1. monoclinic Ba2ReH7 (No. 8), under biaxial strain of +1.6% in the (001) plane: vdW-DF3-opt2 V/N 14.4 Å3/atom
2. orthorhombic NaLi2S9 (No. 44): PBEsol V/N 19.8 Å3/atom
3. BaCaZnSn (F-43m): PET-OMat-S (machine-learned potential) V/N 32.5 Å3/atom
4. monoclinic Sr2TlTaO6 (No. 12): MACE-MPA-0 (machine-learned potential) V/N 14.6 Å3/atom